At the r2SCAN level, tetragonal CaLa2Ir2 (P4/mbm) shows an elastic constant (C11) of 104 GPa, an elastic constant (C12) of 64.1 GPa, an elastic constant (C13) of 61.8 GPa, an elastic constant (C33) of 122 GPa, an elastic constant (C44) of 19.7 GPa and an elastic constant (C66) of 30.5 GPa.
According to r2SCAN, monoclinic Ba2Pd6SnSb (C2/m) has an elastic constant (C11) of 104 GPa, an elastic constant (C12) of 54.4 GPa, an elastic constant (C13) of 60.7 GPa, an elastic constant (C22) of 98.8 GPa, an elastic constant (C23) of 57.5 GPa and an elastic constant (C33) of 107 GPa.
At the r2SCAN level, monoclinic La2PtAgZn (P2_1/m) shows an elastic constant (C44) of 21.1 GPa, an elastic constant (C55) of 18.9 GPa, an elastic constant (C66) of 10.3 GPa, an elastic constant (C15) of -4.0 GPa, an elastic constant (C25) of 2.2 GPa and an elastic constant (C35) of 13.3 GPa.
According to r2SCAN, orthorhombic BaCu2Se2 (Pnma) has an elastic constant (C44) of 30.5 GPa, an elastic constant (C55) of 29.3 GPa and an elastic constant (C66) of 36.9 GPa.
At the r2SCAN+rVV10 level, monoclinic Ba3Si2P4 (C2/c) shows an elastic constant (C46) of 2.7 GPa.
According to r2SCAN, Ta2Nb5W5 (C2/m) has an elastic constant (C44) of 46.7 GPa, an elastic constant (C55) of 90.7 GPa, an elastic constant (C66) of 63.6 GPa, an elastic constant (C15) of -0.8 GPa, an elastic constant (C25) of 2.7 GPa and an elastic constant (C35) of 0.3 GPa.
According to r2SCAN, La2Ir9B6 (P6/mmm) has an elastic constant (C11) of 407 GPa, an elastic constant (C12) of 157 GPa, an elastic constant (C13) of 146 GPa, an elastic constant (C33) of 513 GPa and an elastic constant (C44) of 126 GPa.
According to r2SCAN+rVV10, triclinic C16H10Cu3N7S3 (P1) has an elastic constant (C44) of 10.3 GPa, an elastic constant (C55) of 9.0 GPa, an elastic constant (C66) of 7.2 GPa, an elastic constant (C14) of 0.6 GPa, an elastic constant (C15) of -5.1 GPa and an elastic constant (C16) of -6.2 GPa.
At the r2SCAN+rVV10 level, triclinic C8H5N4NaO4 (P-1) shows an elastic constant (C11) of 25.3 GPa, an elastic constant (C12) of 9.4 GPa, an elastic constant (C13) of 11.9 GPa, an elastic constant (C22) of 48.8 GPa, an elastic constant (C23) of 24.1 GPa and an elastic constant (C33) of 33.9 GPa.
According to r2SCAN, cubic MnAuZn2 (Fm-3m) (remark: elastically unstable) has an elastic constant (C11) of 119 GPa, an elastic constant (C12) of 122 GPa and an elastic constant (C44) of 82.7 GPa.
At the r2SCAN level, tetragonal TiPt6Sb (P4/mmm) shows an elastic constant (C11) of 299 GPa, an elastic constant (C12) of 196 GPa, an elastic constant (C13) of 184 GPa, an elastic constant (C33) of 278 GPa, an elastic constant (C44) of 35.2 GPa and an elastic constant (C66) of 87.6 GPa.
At the r2SCAN level, orthorhombic Hf2ZrSi (Cmcm) shows an elastic constant (C11) of 195 GPa, an elastic constant (C12) of 72.8 GPa, an elastic constant (C13) of 99.8 GPa, an elastic constant (C22) of 218 GPa, an elastic constant (C23) of 77.6 GPa and an elastic constant (C33) of 225 GPa.
According to r2SCAN+rVV10, orthorhombic BaCaMgSbAs (Cmc2_1) has an elastic constant (C44) of 24.2 GPa, an elastic constant (C55) of 24.4 GPa and an elastic constant (C66) of 35.0 GPa.
At the r2SCAN level, tetragonal Sc4Rh3Ag (P4/mmm) shows an elastic constant (C11) of 211 GPa, an elastic constant (C12) of 85.3 GPa, an elastic constant (C13) of 89.5 GPa, an elastic constant (C33) of 178 GPa, an elastic constant (C44) of 51.9 GPa and an elastic constant (C66) of 43.4 GPa.
According to r2SCAN, orthorhombic Sr3Mg4Si4 (Immm) has an elastic constant (C11) of 107 GPa, an elastic constant (C12) of 32.9 GPa, an elastic constant (C13) of 17.0 GPa, an elastic constant (C22) of 89.9 GPa, an elastic constant (C23) of 19.3 GPa and an elastic constant (C33) of 125 GPa.
At the r2SCAN level, monoclinic RhPt2Ga8 (C2/m) shows an elastic constant (C44) of 60.3 GPa, an elastic constant (C55) of 61.7 GPa, an elastic constant (C66) of 56.2 GPa, an elastic constant (C15) of -0.3 GPa, an elastic constant (C25) of 4.5 GPa and an elastic constant (C35) of 5.6 GPa.
At the r2SCAN level, tetragonal CaY4Se5 (I4/m) shows an elastic constant (C11) of 167 GPa, an elastic constant (C12) of 42.5 GPa, an elastic constant (C13) of 21.8 GPa, an elastic constant (C33) of 193 GPa, an elastic constant (C44) of 23.4 GPa and an elastic constant (C66) of 44.6 GPa.
At the r2SCAN level, tetragonal AgIn8 (I4/mmm) shows an elastic constant (C11) of 52.7 GPa, an elastic constant (C12) of 43.4 GPa, an elastic constant (C13) of 39.1 GPa, an elastic constant (C33) of 61.1 GPa, an elastic constant (C44) of 4.5 GPa and an elastic constant (C66) of 5.9 GPa.
At the r2SCAN level, monoclinic Ca2ZnSn (P2_1/m) shows an elastic constant (C46) of -0.6 GPa.
According to r2SCAN+rVV10, K2ZnBr4 (P21) has an elastic constant (C44) of 7.0 GPa, an elastic constant (C55) of 9.3 GPa, an elastic constant (C66) of 4.9 GPa, an elastic constant (C15) of -5.8 GPa, an elastic constant (C25) of 0.3 GPa and an elastic constant (C35) of 4.5 GPa.
According to r2SCAN, monoclinic Sr2PtSnO6 (P2_1/c) has an elastic constant (C11) of 252 GPa, an elastic constant (C12) of 137 GPa, an elastic constant (C13) of 130 GPa, an elastic constant (C22) of 246 GPa, an elastic constant (C23) of 101 GPa and an elastic constant (C33) of 284 GPa.
According to r2SCAN, monoclinic Hf3Sn2S8 (C2/m) has an elastic constant (C44) of 29.4 GPa, an elastic constant (C55) of 21.2 GPa, an elastic constant (C66) of 10.1 GPa, an elastic constant (C15) of -3.7 GPa, an elastic constant (C25) of -4.9 GPa and an elastic constant (C35) of -13.5 GPa.
According to r2SCAN+rVV10, monoclinic SrLa5Sb6 (C2/m) has an elastic constant (C11) of 84.7 GPa, an elastic constant (C12) of 30.1 GPa, an elastic constant (C13) of 43.0 GPa, an elastic constant (C22) of 84.7 GPa, an elastic constant (C23) of 43.0 GPa and an elastic constant (C33) of 71.6 GPa.
At the r2SCAN level, cubic MgNi2Sb (Fm-3m) shows an elastic constant (C11) of 157 GPa, an elastic constant (C12) of 114 GPa and an elastic constant (C44) of 75.7 GPa.